Relaxed structures from a DFT study of an O vacancy near the interface of amorphous La2O3 on amorphous SiO2

They can include metastable forms and reference structures, such as a clean host or a free molecule. Learned potentials proposed many of the starting structures, and made any amorphous part.

A periodic cell (La72O247Si70), relaxed in HSE06:
389
Lattice="11 11 0 -11 11 0 0 0 26.0342" pbc="T T T"
Si 1.296 3.937 0.022
La -6.045 10.398 0.118
La 4.893 10.437 0.118
Si 1.336 14.887 0.069
O -5.326 8.08 0.276
O 5.646 8.108 0.279
O 0.945 8.207 0.336
O 0.979 19.19 0.327
La -9.665 11.929 0.395
La 1.327 11.875 0.479
O -3.587 10.79 0.618
O 7.414 10.792 0.607
La -2.306 3.023 0.779
O 2.663 3.352 0.762
O -1.027 11.408 0.841
O 9.976 11.424 0.823
La -2.293 14.025 0.763
O 0.07 3.313 0.869
La -0.698 6.48 0.916
O 0.085 14.255 0.872
O 2.696 14.359 0.853
La -0.695 17.48 0.897
O 3.002 10.478 1.119
O -7.94 10.623 1.064
La 2.793 7.031 1.378
La 2.791 17.966 1.381
O -5.003 14.28 1.533
O 6.09 14.286 1.553
O -2.228 4.974 2.207
O -2.232 15.958 2.176
La -3.739 8.984 2.547
La 7.255 8.998 2.511
O -5.613 10.546 2.468
O 5.371 10.583 2.467
O -1.514 19.214 2.522
O 0.897 6.146 2.581
O -1.498 8.244 2.55
O 0.884 17.128 2.583
La -4.567 16.328 2.746
La -4.539 5.319 2.813
O -2.437 13.056 2.83
O 4.075 5.71 2.907
O -9.715 11.969 2.907
O 1.293 11.96 2.945
O 8.595 13.058 2.853
O 4.092 16.691 2.926
La 2.708 3.819 3.284
O -8.208 8.294 3.333
La -0.94 11.068 3.296
La 10.083 11.089 3.272
La 2.713 14.806 3.349
O 2.758 8.29 3.376
La -7.91 10.608 3.446
La -4.694 12.576 3.386
La 6.341 12.551 3.422
La 3.097 10.601 3.492
O 6.361 7.487 4.019
O -4.628 7.475 4.054
O -6.979 13.214 4.1
O 4.09 13.238 4.113
La -1.401 3.9 4.226
La 0.177 7.571 4.206
La -1.43 14.899 4.215
La 0.143 18.559 4.197
O -3.037 10.203 4.41
O 7.955 10.226 4.376
O -4.078 15.103 4.517
O -4.034 4.092 4.573
O 0.99 3.678 4.835
O 0.4 9.84 4.823
O 0.405 20.826 4.792
La -7.016 7.119 4.938
La 3.995 7.11 4.938
O 0.965 14.658 4.876
O -0.868 1.648 5.047
O -0.918 12.647 5.037
O 3.556 4.904 5.595
O -1.001 5.783 5.64
O 3.552 15.901 5.605
O -1.039 16.786 5.618
La 1.275 1.549 5.728
O -4.631 12.482 5.689
O 6.373 12.457 5.732
La 1.203 12.524 5.785
O -7.994 10.731 5.978
O 2.996 10.75 5.994
O 1.767 18.33 6.037
O 1.784 7.335 6.062
La -3.667 8.516 6.121
La 7.334 8.528 6.092
La -5.676 14.484 6.162
La 5.328 14.469 6.176
La -2.558 11.956 6.475
La 8.48 11.955 6.475
La 1.416 5.12 6.745
La 1.414 16.119 6.756
O -5.821 8.163 6.873
O 5.188 8.175 6.854
La 1.335 9.433 7.015
La 1.326 20.439 6.989
O -2.28 3.063 7.578
O -3.699 10.29 7.641
O 7.317 10.291 7.63
O -2.294 14.064 7.575
O 1.449 2.754 7.711
La -6.194 10.534 7.713
La 4.825 10.556 7.705
O 10.528 10.938 7.662
O -0.457 10.974 7.656
O 1.435 13.764 7.738
La -2.229 16.569 7.75
La -2.219 5.57 7.76
O -2.28 7.859 7.844
O -2.297 18.852 7.825
O -4.739 4.923 8.067
O -4.746 15.922 8.052
O -6.018 13.013 8.261
O 4.98 13.02 8.276
O -0.101 5.23 8.597
O -0.11 16.241 8.598
O -8.235 9.894 8.669
O 2.778 9.916 8.671
O 2.896 5.401 8.828
O 2.892 16.407 8.832
La 4.82 6.788 9.035
La -6.178 6.779 9.051
La -0.463 2.852 9.207
La -1.73 9.739 9.159
La 9.259 9.718 9.153
La -4.01 13.93 9.237
La -0.474 13.868 9.225
La 7 13.931 9.243
La -7.861 13.947 9.352
La 3.135 13.954 9.364
O -5.855 9.133 9.834
O 5.157 9.14 9.813
O -2.121 12.34 10.019
O 8.888 12.342 10.019
O -2.433 4.484 10.13
O -2.434 15.476 10.127
La 1.164 6.089 10.423
La 1.158 17.1 10.432
O 0.025 8.474 10.491
O 0.016 19.448 10.497
O 1.148 3.675 10.718
O 1.146 14.686 10.733
La -8.098 9.821 10.882
La 2.905 9.833 10.879
O -8.352 12.22 10.893
O 2.649 12.226 10.898
O -4.867 6.563 11.111
O 6.126 6.562 11.09
O 3.192 7.265 11.104
O 3.191 18.252 11.129
O -2.531 9.804 11.417
O 8.471 9.803 11.416
O -4.487 13.388 11.549
O -6.838 14.791 11.498
O 4.168 14.796 11.511
O 6.524 13.396 11.555
La -4.628 8.825 11.704
La 6.371 8.832 11.682
La -2.971 5.323 12.114
La -2.984 16.326 12.103
La -2.477 12.138 12.196
La 8.532 12.133 12.197
O -6.139 10.52 12.45
O 4.874 10.531 12.442
Si -5.625 14.159 12.388
Si 5.385 14.162 12.397
La 2 2.584 12.548
O -0.336 6.228 12.622
La -0.731 8.727 12.631
La 2.002 13.583 12.56
La -0.736 19.719 12.635
O -0.298 17.246 12.651
La 4.249 6.083 12.751
La 4.253 17.075 12.777
O 0.037 1.45 13.005
O -9.451 9.671 13.038
O 1.544 9.713 13.024
O 0.008 12.482 12.99
O -2.145 3.348 13.228
O 1.963 5.055 13.178
O -2.184 14.365 13.238
O -5.008 15.432 13.16
O 6.002 15.431 13.176
O 1.965 16.013 13.239
O -2.797 7.575 13.386
O -6.396 13.076 13.374
O 4.618 13.077 13.382
O -2.817 18.558 13.362
Si -6.27 11.474 13.717
Si 4.752 11.476 13.717
Si 0.582 5.606 13.805
Si 0.589 16.601 13.845
O -5.293 7.645 13.897
O 5.68 7.676 13.863
O -1.489 10.694 13.97
O 9.502 10.688 13.973
Si -0.396 0.765 14.419
Si -0.405 11.792 14.408
Si -8.956 10.169 14.476
Si 2.043 10.202 14.464
O -7.693 11.204 14.452
O 3.33 11.204 14.456
O -0.21 4.455 14.647
Si -3.853 7.719 14.619
Si 7.121 7.716 14.586
O 6.094 11.336 14.649
Si -1.518 3.471 14.699
O -4.937 11.335 14.659
Si -1.563 14.489 14.712
O -0.271 15.491 14.679
O 0.941 6.825 14.879
O 0.986 17.796 14.93
O -10.142 11.044 15.193
O 0.871 11.101 15.175
O -1.038 2.022 15.282
O -8.459 8.869 15.325
O 2.505 8.889 15.31
O -1.063 13.038 15.272
O 3.512 6.35 15.402
O -3.679 9.14 15.402
O 7.339 9.125 15.376
O 3.577 17.341 15.437
O -2.674 4.107 15.66
Si 2.216 7.363 15.707
O -2.738 15.087 15.686
O -3.61 17.568 15.706
Si 2.267 18.342 15.741
O -3.532 6.595 15.754
Si -4.296 10.526 15.918
Si 6.728 10.509 15.904
O -5.382 15.751 16.206
O 5.729 15.773 16.288
Si -3.661 5.136 16.417
Si -3.777 16.119 16.375
Si 4.207 5.423 16.597
Si 4.3 16.432 16.637
O -3.156 11.409 16.658
O 7.867 11.366 16.677
O 5.501 10.242 16.923
O 3.053 4.344 16.974
O -5.499 10.28 16.97
O 3.171 15.327 17.001
O 2.064 7.358 17.32
O 2.118 18.337 17.354
O 0.97 13.945 17.744
O 4.449 6.432 17.838
O 1.035 2.76 17.881
O 4.52 17.456 17.869
O -3.184 5.126 17.986
Si 8.352 12.109 18.026
Si -2.689 12.155 18.007
O -3.411 16.146 17.969
O -1.085 12.358 18.111
O 7.698 13.583 18.147
O -1.039 1.218 18.2
Si 2.411 3.526 18.216
O -3.422 13.586 18.181
Si 2.392 14.562 18.195
Si 3.301 7.454 18.375
Si 3.354 18.454 18.409
O -7.095 8.945 18.529
O 3.893 8.929 18.503
Si -5.815 9.907 18.5
Si 5.182 9.885 18.455
O 3.385 13.372 18.631
O -7.451 13.454 18.612
Si -0.238 13.575 18.766
Si -2.729 3.883 18.932
O -1.249 14.835 18.947
Si -2.87 14.934 18.9
Si -0.135 2.355 18.959
O -1.128 3.654 19.148
O 6.488 9.146 19.107
O -4.508 9.167 19.15
O -6.192 11.239 19.338
O 4.822 11.237 19.266
O -3.121 11.334 19.313
O 7.812 11.345 19.331
O 1.981 15.56 19.41
O 1.97 4.487 19.462
O 2.796 6.959 19.798
Si 3.759 12.318 19.791
Si -7.233 12.373 19.793
O 2.886 17.961 19.844
Si -3.387 9.941 20.037
Si 7.576 9.93 20.025
O -8.652 11.704 20.181
O 0.384 13.182 20.219
O -1.954 9.215 20.26
O 9.026 9.238 20.253
O 2.435 11.541 20.289
O -3.364 4.033 20.411
O -3.408 15.042 20.422
Si 2.525 5.56 20.538
Si 2.502 16.572 20.553
Si 0.953 1.216 20.879
O 3.918 4.915 21.038
O -6.631 13.22 21.037
O 4.392 13.202 20.994
Si 1.108 12.018 21.095
O 3.817 15.857 21.149
O -0.044 21.952 21.09
O 0.331 8.217 21.218
O 0.05 10.814 21.175
O 0.363 19.351 21.203
Si -0.737 9.422 21.335
Si -0.75 20.517 21.307
O -4.112 10.249 21.439
O 6.817 10.191 21.416
O 1.449 17.013 21.711
O 1.518 5.952 21.755
Si -6.622 14.61 21.857
Si 4.393 14.551 21.878
Si -3.542 3.819 21.995
Si -3.57 14.827 22.01
O -8.131 8.137 22.232
O 2.867 8.123 22.242
Si 1.336 18.564 22.236
O 1.452 1.842 22.316
Si 1.349 7.505 22.261
O -5.144 14.876 22.413
O 5.881 14.878 22.36
O 1.641 12.551 22.53
O -3.012 13.38 22.518
O 8.011 13.372 22.506
O -2.843 5.007 22.816
O -1.444 9.435 22.773
O -2.866 16.022 22.813
O -1.437 20.499 22.759
Si -4.688 10.131 22.907
Si 6.303 10.114 22.909
O 3.396 3.488 23.135
O -6.235 9.714 23.055
O 4.755 9.708 23.105
O 3.521 14.316 23.221
Si -7.128 8.413 23.445
Si 3.867 8.395 23.463
Si 2.304 2.343 23.634
O 6.376 11.563 23.618
O 7.184 9.043 23.729
O -3.831 9.052 23.745
O -4.636 11.566 23.653
O 0.836 18.814 23.747
O -6.11 7.226 23.816
O 4.888 7.207 23.825
O 0.836 7.793 23.76
Si 2.461 13.183 23.785
Si -2.251 8.722 23.947
Si -3.458 12.674 23.92
Si 7.55 12.668 23.905
O -1.978 18.165 23.943
Si -2.228 19.742 23.92
O -2.018 7.147 23.998
Si -2.7 5.695 24.272
Si -2.678 16.728 24.256
O 1.234 3.108 24.601
O -2.219 11.883 24.619
O 8.787 11.878 24.605
O -7.809 12.423 24.608
O 1.362 13.984 24.684
O -7.949 8.733 24.817
O 3.038 8.701 24.833
O -10.062 10.355 24.762
O 0.96 10.36 24.763
O 3.361 12.33 24.818
O 6.972 13.73 24.939
O -4.147 5.981 24.975
Si 1.336 8.847 24.958
O -4.032 13.736 24.955
O -4.098 17.055 24.994
Si 1.346 19.851 24.951
O -1.81 4.933 25.33
Si -5.497 6.831 25.29
Si 5.517 6.846 25.303
O -1.79 15.946 25.303
O -1.82 9.32 25.379
O 9.186 9.32 25.367
La -6.203 14.478 25.675
La 4.846 14.486 25.742
O 1.34 5.515 25.942
Si -2.163 10.832 25.908
Si 8.839 10.834 25.898
O 1.334 16.46 25.937
O 4.568 5.754 26.009
O 4.523 16.761 25.988
